Calculated properties

Q: What does HISS give for Ru<sub>Hf</sub> in m-HfO<sub>2</sub> (μ<sub>tot</sub>(q = +2) = 2 μB, μ<sub>tot</sub>(q = +1) = 3 μB) (remark: the host itself traps this carrier about as well; this method missed its lab check)?
A: The transition level above valence band (+2/+1) is 0.54 eV and the transition level below conduction band (+2/+1) is 6.04 eV.

Task: estimate the DD-RSH-CAM result for Au<sub>i</sub> in hexagonal BN (remark: a lower state may be missing; spin-orbit coupling matters here, and is left out; less sure for a partly filled d or f shell; this method missed its lab check).
Answer: transition level above valence band (+1/0) 4.24 eV, transition level below conduction band (+1/0) 2.49 eV, transition level above valence band (0/-1) 4.55 eV and transition level below conduction band (0/-1) 2.18 eV

Q: What does DD-r2SCAN give for As<sub>O</sub> in β-Ga<sub>2</sub>O<sub>3</sub> [C2/m] (O site, CN = 4 (Ga), d<sub>avg</sub> = 2.01 Å, M = 0 μB (q = +5), 1 μB (q = +4)) (remark: it has rearranged away from the named sites; the same atoms are lower as another defect; one charge is never the lowest (negative U); an unsure charge correction)?
A: The transition level above valence band (+5/+4) is 3.08 eV and the transition level below conduction band (+5/+4) is 2.46 eV.

Q: What does hybrid DFT (HSE06) give for interstitial O in amorphous In-Ga-Zn oxide (In:Ga:Zn = 3:2:1) (at a site where it rests at charge 0 as a peroxide ion, with O bonded to In at 2.11 Å, In at 2.34 Å, In at 2.56 Å, and O bonded to In at 2.17 Å, In at 2.26 Å, In at 2.31 Å) (remark: a learned potential made the glass; not checked against measurements, and a related check on crystals missed; one site in one model; includes a lasting rearrangement of the glass)?
A: The transition level above valence band (0/-2) is 1.52 eV.

Task: estimate the DD-RSH-CAM result for La<sub>C</sub> in cubic diamond (C) (remark: not converged with the cell's size; less sure for a partly filled d or f shell; this method missed its lab check).
Answer: transition level above valence band (+1/0) 2.28 eV, transition level below conduction band (+1/0) 3.27 eV, transition level above valence band (0/-1) 2.91 eV and transition level below conduction band (0/-1) 2.64 eV

Task: estimate the DD-r2SCAN result for a V<sub>O</sub>-V<sub>O</sub> pair in wurtzite BeO (lowest-energy configuration for each charge state) (remark: not checked against measurements).
Answer: transition level above valence band (+2/+1) 5.06 eV, pressure coefficient of the transition level's height above the valence band (+2/+1) -22 meV/GPa and pressure coefficient of the transition level's depth below the conduction band (+2/+1) 73 meV/GPa

Q: What does r2SCAN+rVV10 on r2SCAN geometries give for an extra Sb atom in hydrogenated amorphous silicon carbonitride (SiCN:H) with 39% H (mean over cells' lowest sites) (remark: not checked against measurements; the glass is a bond-switching model; inside a band)?
A: The transition level above valence band (+3/+2) is -0.79 eV and the transition level above valence band (+2/+1) is -0.08 eV.

Q: What does r2SCAN with HSE06 band edges give for Ir<sub>Si</sub> in beta-Si<sub>3</sub>N<sub>4</sub> (remark: spin-orbit coupling matters here, and is left out; less sure for a partly filled d or f shell; an unsure finite-size correction; the host's gap may be too narrow)?
A: The transition level above valence band (-1/-3) is 3.90 eV, the transition level below conduction band (-1/-3) is 1.87 eV, the transition level above valence band (-3/-4) is 4.29 eV and the transition level below conduction band (-3/-4) is 1.48 eV.

Q: What does hybrid DFT (HSE06) give for Zn<sub>i</sub> in cubic Y<sub>2</sub>O<sub>3</sub> [Ia-3] (remark: a lower state may be missing; a charge may not be stable; the host's gap may be too narrow; this method missed its lab check)?
A: The transition level above valence band (0/-1) is 4.92 eV and the transition level below conduction band (0/-1) is 0.73 eV.

Q: What does r2SCAN with HSE06 band edges give for Er<sub>La</sub> in hexagonal La<sub>2</sub>O<sub>3</sub> (remark: r2SCAN misplaces the host's 4f levels; the host's gap may be too narrow; the carriers probably lie mostly on the host's atoms)?
A: The transition level above valence band (0/-1) is 4.87 eV and the transition level below conduction band (0/-1) is 0.42 eV.

Task: estimate the hybrid DFT (HSE06) result for H<sub>i</sub> in zinc-blende CdTe (lowest-energy configuration for each charge state) (remark: not checked against measurements).
Answer: transition level above valence band (+1/-1) 1.35 eV, pressure coefficient of the transition level's height above the valence band (+1/-1) -69 meV/GPa and pressure coefficient of the transition level's depth below the conduction band (+1/-1) 155 meV/GPa

Q: What does dielectric-dependent range-separated hybrid r2SCAN give for a vacancy of Se beside a vacancy of Se in free-standing monolayer PdSe2 (pentagonal) (remark: such values missed their lab check)?
A: The transition level above valence band (-1/-2) is 2.86 eV, the transition level below conduction band (-1/-2) is -0.06 eV and the transition level relative to the vacuum level (-1/-2) is -3.44 eV.

Q: What does DD-RSH-CAM give for Br<sub>O</sub> in anatase (TiO<sub>2</sub>) (remark: this method missed its lab check)?
A: The transition level above valence band (+5/+3) is 1.96 eV, the transition level below conduction band (+5/+3) is 2.70 eV, the transition level above valence band (+3/+1) is 2.13 eV, the transition level below conduction band (+3/+1) is 2.53 eV, the transition level above valence band (+1/0) is 4.34 eV and the transition level below conduction band (+1/0) is 0.32 eV.

Q: What does hybrid DFT (HSE06) give for Cr<sub>Al</sub> in ordered In<sub>0.125</sub>Al<sub>0.875</sub>N [Cm] (ordered alloy, Wyckoff position 4b, coordinated by 4 N at an average distance of 1.89 Å) (remark: less sure for a partly filled d or f shell; the host's gap may be too narrow; this method missed its lab check)?
A: The transition level above valence band (+1/0) is 2.26 eV, the transition level below conduction band (+1/0) is 2.29 eV, the transition level above valence band (0/-1) is 3.61 eV and the transition level below conduction band (0/-1) is 0.94 eV.

Q: What does DD-r2SCAN give for a Ga<sub>Zn</sub>-N<sub>O</sub> pair in ZnGaInO<sub>4</sub> [P2/m] (ordered cation arrangement, most stable geometry at each charge q) (remark: its two charges lie on unlike sites or axes; not checked against measurements)?
A: The transition level above valence band (+1/0) is 2.07 eV, the pressure coefficient of the transition level's height above the valence band (+1/0) is -21 meV/GPa and the pressure coefficient of the transition level's depth below the conduction band (+1/0) is 44 meV/GPa.

Task: estimate the G0W0@r2SCAN + r2SCAN relaxation energies result for a substitutional vanadium impurity at the Zr site in ordered PbZr<sub>0.5</sub>Ti<sub>0.5</sub>O<sub>3</sub> [R3m] (remark: less sure for a partly filled d or f shell; the host's gap is unsure; not converged with the cell's size; not checked against measurements).
Answer: transition level above valence band (+1/0) 2.23 eV

Q: What does rev-vdW-DF2 give for Nb-for-W substitution in a freestanding 2H-phase WS<sub>2</sub> monolayer (remark: such values missed their lab check)?
A: The transition level above valence band (0/-1) is 0.48 eV, the transition level below conduction band (0/-1) is 1.38 eV and the transition level relative to the vacuum level (0/-1) is -5.45 eV.

Task: estimate the DD-r2SCAN result for a N<sub>i</sub>-O<sub>i</sub> pair in 4H-SiC (lowest-energy configuration for each charge state) (remark: not checked against measurements).
Answer: transition level above valence band (+2/+1) 0.56 eV, pressure coefficient of the transition level's height above the valence band (+2/+1) 3 meV/GPa and pressure coefficient of the transition level's depth below the conduction band (+2/+1) 0 meV/GPa

Task: estimate the hybrid DFT (HSE06) result for an adatom of Au on free-standing monolayer 2H-WSe2 (remark: such values missed their lab check).
Answer: transition level above valence band (+1/0) 0.17 eV, transition level below conduction band (+1/0) 1.91 eV, transition level relative to the vacuum level (+1/0) -5.31 eV, transition level above valence band (0/-1) 1.70 eV, transition level below conduction band (0/-1) 0.38 eV and transition level relative to the vacuum level (0/-1) -3.77 eV

Task: estimate the r2SCAN with HSE06 band edges result for Na<sub>Si</sub> in quartz (SiO<sub>2</sub>) [P3<sub>2</sub>21] (remark: not converged with the cell's size; an unsure finite-size correction; the host's gap may be too narrow; the carriers probably lie mostly on the host's atoms).
Answer: transition level above valence band (+3/+1) 0.87 eV and transition level below conduction band (+3/+1) 6.92 eV

Q: What does DD-RSH-CAM give for Ta<sub>Sb</sub> in rhombohedral Sb<sub>2</sub>Te<sub>3</sub> (remark: an unsure finite-size correction; spin-orbit coupling matters here, and is left out; less sure for a partly filled d or f shell; a charge may not be stable; this method missed its lab check)?
A: The transition level above valence band (+2/+1) is 0.17 eV and the transition level below conduction band (+2/+1) is 0.11 eV.

Task: estimate the DD-RSH-CAM result for Y on Hf's site in HfZrO4 [Cmmm] (remark: a lower state may be missing; the carriers may be the host's own; a charge may not be stable; this method missed its lab check).
Answer: transition level above valence band (+1/0) 0.82 eV and transition level below conduction band (+1/0) 5.63 eV

Task: estimate the G0W0@r2SCAN + r2SCAN relaxation energies result for Al<sub>Ca</sub> in cubic CaF<sub>2</sub> (remark: the host's gap may be too narrow; not converged with the cell's size; not checked against measurements).
Answer: transition level above valence band (+1/-1) 9.45 eV

Task: estimate the dielectric-dependent range-separated hybrid r2SCAN result for Zn substituting for Ga in free-standing monolayer GaTe (remark: such values missed their lab check).
Answer: transition level above valence band (+1/0) 0.35 eV, transition level below conduction band (+1/0) 2.48 eV, transition level relative to the vacuum level (+1/0) -5.73 eV, transition level above valence band (0/-1) 1.16 eV, transition level below conduction band (0/-1) 1.68 eV and transition level relative to the vacuum level (0/-1) -4.93 eV